Simulation summary

[r2SCAN meta-GGA] Y2HfPd9 (P4/mmm): average volume per atom = 16.7 Å³/atom